Calculated properties

Q: What does SevenNet-0 (machine-learned potential) give for K3SbSe3 in R3m?
A: The ΔEf is -0.93 eV/atom.

Task: estimate the r2SCAN+D3(BJ) result for Cd2AsCl in I-42d (remark: doubtful: it includes the strain energy of another functional's geometry).
Answer: ΔEf -0.54 eV/atom

Task: estimate the DFT (PBEsol) result for Cu4NiRu in P4/mmm.
Answer: ΔEf 0.13 eV/atom

Task: estimate the DFT-LDA result for Rb2SCl4IBr in I4mm (remark: doubtful: it includes the strain energy of another functional's geometry).
Answer: ΔEf -1.19 eV/atom

Q: What does DFT (PBEsol) give for Cs3F2Cl in P-3m1?
A: The ΔEf is -2.43 eV/atom.

Q: What does r2SCAN+D4 give for ordered Cs0.5Rb0.25K0.25I in Cmmm?
A: The ΔEf is -1.89 eV/atom.

Task: estimate the TM result for Hg3TeS2 in C2 (remark: doubtful: it includes the strain energy of another functional's geometry).
Answer: ΔEf -0.12 eV/atom

Task: estimate the PET-MAD-S 1.6 (machine-learned potential) result for HgCd2Zn3Te6 in P3m1.
Answer: ΔEf -0.51 eV/atom

Task: estimate the r2SCAN meta-GGA result for InNa2AsI6 in R3.
Answer: ΔEf -0.88 eV/atom

Q: What does SCAN give for VCa3N3 in Cmcm (remark: doubtful: it includes the strain energy of another functional's geometry)?
A: The ΔEf is -1.29 eV/atom.

Q: What does r2SCAN+rVV10 give for SnMoS4 in R3m (remark: doubtful: it includes the strain energy of another functional's geometry)?
A: The ΔEf is -0.56 eV/atom.

Task: estimate the SOGGA result for Mn2CaO5 in Pmmn (remark: doubtful: it includes the strain energy of another functional's geometry).
Answer: ΔEf -1.97 eV/atom